| compound | system | theory | remark | result |
|---|---|---|---|---|
| adsorbate-free W (110) facet | surface W atom (bonded to 10 W, and to C of the adsorbate; level with the adsorbate-free surface's top heavy atom) beside intact adsorbed acetic acid, surface concentration Γ = 0.88 nm⁻² | r2SCAN on r2SCAN+rVV10 geometries | at best metastable, as a reacted form is lower | Bader charge on W in the ground state 0.23 e; Bader charge of W with the core hole (hole charge included) -0.35 e |
| (010)-oriented monoclinic HfO2 between (110)-oriented tungsten electrodes with an additional 5.6 oxygen atoms per square nanometre | W atom (bonded to 2 O at 2.08 to 2.09 Å and 9 W at 2.70 to 3.23 Å; bonded to the added O; in the electrode's outer plane) at interstitial O (1.5 Å into the monoclinic HfO2(010) from the electrode's outer plane) in a stack | r²SCAN | one small model of the interface | Bader charge on W in the ground state 0.59 e |